r2SCAN run on HgPb₃S₄ (space group P4/mmm) finished: electronic density of states near the Fermi level (within about 0.2 eV) = 0.060 states/eV per atom
HSEsol run on HfPdSb (space group P6̄2m), +1% biaxial strain in the (0001) plane finished: electronic density of states near the Fermi level (within about 0.2 eV) = 0.640 states/eV per atom